{"compound": "Nb2Ni", "space_group": "Fmmm", "system": "Fmm2 order", "method": "RPA@r2SCAN", "energy difference ΔE with respect to the Fmmm ordered configuration [meV atom⁻¹]": 11.11}
{"compound": "Ca2Cs2H2Cl3F", "space_group": "Cmcm", "method": "LDA", "remark": "doubtful: it includes the strain energy of another functional's geometry", "energy difference ΔE with respect to the Fmmm ordered configuration [meV atom⁻¹]": 0.342}
{"compound": "PbIn3Ru2", "space_group": "Pmmm", "method": "OFR2", "remark": "doubtful: it includes the strain energy of another functional's geometry", "energy difference ΔE with respect to the Fmmm ordered configuration [meV atom⁻¹]": 1.044}
{"compound": "AgCu3O4", "space_group": "Cmmm", "method": "LDA", "remark": "doubtful: it includes the strain energy of another functional's geometry", "energy difference ΔE with respect to the Fmmm ordered configuration [meV atom⁻¹]": 22.43}
{"compound": "K2TeI2Br2", "space_group": "Amm2", "method": "WC", "remark": "doubtful: it includes the strain energy of another functional's geometry", "energy difference ΔE with respect to the Fmmm ordered configuration [meV atom⁻¹]": 13.26}
{"compound": "SrCa3Ir2Ag2N2", "space_group": "Pmna", "method": "HSE06", "remark": "doubtful: it includes the strain energy of another functional's geometry", "energy difference ΔE with respect to the Fmmm ordered configuration [meV atom⁻¹]": -4.047}
{"compound": "Pt6GeSi2", "space_group": "Cmcm", "method": "SCAN", "remark": "doubtful: it includes the strain energy of another functional's geometry", "energy difference ΔE with respect to the Fmmm ordered configuration [meV atom⁻¹]": -5.461}
{"compound": "GaZnAu6", "space_group": "Pmmm", "method": "PET-OMat-S (machine-learned potential)", "remark": "doubtful: it relaxed to a cell whose proportions differ from the given one's by over 8%", "energy difference ΔE with respect to the Fmmm ordered configuration [meV atom⁻¹]": -0.267}
{"compound": "In2Au4SbBi", "space_group": "F222", "method": "PBEsol", "energy difference ΔE with respect to the Fmmm ordered configuration [meV atom⁻¹]": 2.811}
{"compound": "NiCu3Ru2W2", "space_group": "Cm", "method": "r2SCAN-L", "remark": "doubtful: it includes the strain energy of another functional's geometry", "energy difference ΔE with respect to the Fmmm ordered configuration [meV atom⁻¹]": -2.669}
{"compound": "NiRh2Cs2S4", "space_group": "Cm", "method": "r2SCAN", "energy difference ΔE with respect to the Fmmm ordered configuration [meV atom⁻¹]": 3.141}
{"compound": "PdV2", "space_group": "Cmmm", "method": "RPA@r2SCAN", "energy difference ΔE with respect to the Fmmm ordered configuration [meV atom⁻¹]": 80.61}
{"compound": "Ti3NbMn4", "space_group": "C2/m", "method": "mBEEF", "remark": "doubtful: it includes the strain energy of another functional's geometry", "energy difference ΔE with respect to the Fmmm ordered configuration [meV atom⁻¹]": 0.928}